DFT results

[r2SCAN+rVV10] Cs2NH2 (space group C2), (001) slab: work function = 2.4 eV